r2SCAN meta-GGA run on monoclinic ordered PtGe0.25Si0.75 in Pm finished: average partial charge on platinum by Bader partitioning = -1.02 e, average partial charge on germanium by Bader partitioning = 0.60 e, average partial charge on silicon by Bader partitioning = 1.16 e
r2SCAN+U run on monoclinic Li2CuFeO4 in P2/m finished: E_hull = 31 meV atom⁻¹, density = 4.62 g/cm^3
r2SCAN shifted to the HSE06 gap run on monoclinic Mg2VNi3Bi3 in Cc finished: static refractive index n(0) = 7.00, high-frequency relative permittivity = 49.0, n(589 nm) = 3.28, Δn(λ → ∞) = 0.070, double refraction for 589 nm light = 0.348, E_onset (direct absorption, α = 1/μm) = 0.30 eV
r2SCAN meta-GGA run on La3Fe4Ga4 in I-43m finished: average partial charge on lanthanum by Bader partitioning = 1.33 e, average partial charge on iron by Bader partitioning = -0.16 e, average partial charge on gallium by Bader partitioning = -0.84 e
HSE06 hybrid DFT run on triclinic C16H14N4NiO6S4 in P-1 finished: calculated minimum vertical gap between the valence and conduction bands = 2.80 eV, calculated E_g^SOC = 2.61 eV
r2SCAN meta-GGA run on PrAlGe in I41md finished: average partial charge on praseodymium by Bader partitioning = 1.35 e, average partial charge on aluminum by Bader partitioning = 0.98 e, average partial charge on germanium by Bader partitioning = -2.32 e
r2SCAN meta-GGA run on hexagonal Ca2Mg2CuP3 in P6_3/mmc finished: electron eff. mass (ab plane) = 0.32 m0, electron effective mass along [001] = 0.86 m0
r2SCAN shifted to the HSE06 gap run on tetragonal Hf2FeNiBi2 in I-42d finished: calculated optical absorption onset relative to E_g = 0.58 eV, E_onset (direct absorption, α = 10/μm) = 1.67 eV, direct optical absorption coefficient α at λ = 589 nm = 47 per μm, ideal solar cell efficiency for a 0.5 μm thick absorber with direct absorption only = 17.6 %
r2SCAN meta-GGA run on tetragonal CaLa2Sn in P4/mmm finished: product of resistivity and electron mean free path along the least favourable axis = 26.2 ×10⁻¹⁶ Ω m²
r2SCAN+U run on cubic Cs4In3PuBr12 in Im-3m finished: minimum plutonium–bromine bond distance d_min = 2.84 Å, minimum indium–bromine bond distance d_min = 2.91 Å, minimum cesium–bromine bond distance d_min = 4.11 Å
r2SCAN+rVV10 run on tetragonal Cs2Y2Bi2S in I4/mmm finished: absorptive part of the interband relative permittivity at 0.5 eV = 1.7, absorptive part of the interband relative permittivity at 0.75 eV = 2.9, absorptive part of the interband relative permittivity at 1 eV = 2.8, absorptive part of the interband relative permittivity at 1.25 eV = 3.0, absorptive part of the interband relative permittivity at 1.5 eV = 5.9, absorptive part of the interband relative permittivity at 2 eV = 6.8
HSE06 hybrid DFT run on tetragonal La2CdO2S2 in P4_2/nmc finished: calculated minimum vertical gap between the valence and conduction bands = 3.48 eV, calculated E_g^SOC = 3.45 eV